{"formula": "RhNiCuGa", "sg": "F-43m", "case": "(110) surface, 6.1 Å film", "xc": "EV93", "density of states within about 0.2 eV of the Fermi level [states/eV per atom]": 0.937}
{"formula": "monoclinic Ni7Ir3", "sg": "C2/m", "xc": "HSE06", "density of states within about 0.2 eV of the Fermi level [states/eV per atom]": 0.893}
{"formula": "B2 CdLu", "case": "(110) facet, film thickness 7.7 Å", "xc": "r2SCAN+SOC", "density of states within about 0.2 eV of the Fermi level [states/eV per atom]": 0.865}
{"formula": "cubic PtMgAs", "sg": "F-43m", "xc": "r2SCAN+SOC", "density of states within about 0.2 eV of the Fermi level [states/eV per atom]": 0.409, "mean Fermi velocity [10⁵ m/s]": 6.951}
{"formula": "monoclinic InPdBa", "sg": "C2/m", "xc": "PBEsol", "density of states within about 0.2 eV of the Fermi level [states/eV per atom]": 0.652}
{"formula": "RuPtNiAl3", "sg": "P4mm", "xc": "HISS", "density of states within about 0.2 eV of the Fermi level [states/eV per atom]": 0.199}
{"formula": "YPt2In", "case": "(010) film, about 9 Å thick (on the ordered crystal's own axes), with Ga for the outermost In", "xc": "r2SCAN", "density of states within about 0.2 eV of the Fermi level [states/eV per atom]": 0.449}
{"formula": "tetragonal Zn4CuSc5", "sg": "P4/mmm", "xc": "HSE06", "density of states within about 0.2 eV of the Fermi level [states/eV per atom]": 0.538}
{"formula": "tetragonal Co2Ti2Y", "sg": "I4/mmm", "case": "(100) facet, film thickness 4.1 Å", "xc": "r2SCAN+rVV10", "density of states within about 0.2 eV of the Fermi level [states/eV per atom]": 0.844}
{"formula": "ZrTe2", "sg": "R-3m", "xc": "HSE06+D3(BJ)", "density of states within about 0.2 eV of the Fermi level [states/eV per atom]": 0.145}
{"formula": "Sc2CoSi2", "sg": "C2/m", "case": "(010) surface, 5.9 Å film", "xc": "PBEsol", "density of states within about 0.2 eV of the Fermi level [states/eV per atom]": 0.967}
{"formula": "orthorhombic CuAg9", "sg": "Pmmm", "case": "(110) facet, film thickness 9.3 Å", "xc": "PBEsol", "remark": "doubtful", "density of states within about 0.2 eV of the Fermi level [states/eV per atom]": 0.395}
{"formula": "tetragonal AuRuTi2", "sg": "P4/mmm", "case": "(110) facet, film thickness 6.4 Å", "xc": "BEEF-vdW", "density of states within about 0.2 eV of the Fermi level [states/eV per atom]": 0.933}
{"formula": "orthorhombic Sn2InNi2", "sg": "Pmmn", "case": "(100) facet, film thickness 4.4 Å", "xc": "PBEsol", "density of states within about 0.2 eV of the Fermi level [states/eV per atom]": 0.677}
{"formula": "Sc3Sb2Te", "case": "(010) surface slab, ~12 Å thick ({110} of the parent cubic lattice), outermost Sb replaced by Nb", "xc": "r2SCAN", "density of states within about 0.2 eV of the Fermi level [states/eV per atom]": 1.169}
{"formula": "monoclinic IrY2Si2", "sg": "C2/m", "case": "(010) facet, film thickness 6.3 Å", "xc": "PBEsol", "density of states within about 0.2 eV of the Fermi level [states/eV per atom]": 0.827}
{"formula": "cubic Cu2ScMg", "sg": "Fm-3m", "case": "(110) facet, film thickness 6.7 Å", "xc": "r2SCAN", "density of states within about 0.2 eV of the Fermi level [states/eV per atom]": 0.647}
{"formula": "NiSr2O3Cl", "case": "(100) surface slab, ~8 Å thick, outermost Ni replaced by Co", "xc": "PBEsol", "density of states within about 0.2 eV of the Fermi level [states/eV per atom]": 0.381, "spin polarisation near the Fermi level [%]": -38.29, "largest spin moment on one atom [μB]": 2.569}
{"formula": "TaCo4Ga3", "sg": "I4/mmm", "xc": "HISS", "density of states within about 0.2 eV of the Fermi level [states/eV per atom]": 0.294, "spin polarisation near the Fermi level [%]": -40.56, "largest spin moment on one atom [μB]": 1.288}
{"formula": "InSn3Bi", "sg": "P21/m", "case": "(010) surface, 8.0 Å film", "xc": "PBEsol", "remark": "doubtful: the cells may differ in a second way, such as a distortion that only some of them made, so their differences needn't come from the stated change", "density of states within about 0.2 eV of the Fermi level [states/eV per atom]": 0.390}
{"formula": "tetragonal Fe2La3B2N3", "sg": "I4/mmm", "xc": "PBEsol", "density of states within about 0.2 eV of the Fermi level [states/eV per atom]": 0.356, "spin polarisation near the Fermi level [%]": -19.95, "shear modulus (Hill average) [GPa]": 63.49, "Young's modulus (Hill average) [GPa]": 167.7, "elastic constant C11 [GPa]": 223.3, "elastic constant C12 [GPa]": 174.2}
{"formula": "rhombohedral Ni4CoFe2", "sg": "R3m", "case": "(11-20) facet, film thickness 6.2 Å", "xc": "PBEsol", "density of states within about 0.2 eV of the Fermi level [states/eV per atom]": 1.264, "spin polarisation near the Fermi level [%]": -75.70, "largest spin moment on one atom [μB]": 2.981}
{"formula": "Ti4In3", "case": "(0001) film, about 12 Å thick ({0001} on the underlying hexagonal axes), with Mg for the outermost In", "xc": "r2SCAN", "remark": "doubtful", "density of states within about 0.2 eV of the Fermi level [states/eV per atom]": 0.772, "spin polarisation near the Fermi level [%]": -14.72, "largest spin moment on one atom [μB]": 1.605}
{"formula": "tetragonal NbZrO4", "sg": "I4_1md", "case": "(110) facet, film thickness 4.8 Å", "xc": "PBEsol", "density of states within about 0.2 eV of the Fermi level [states/eV per atom]": 0.320}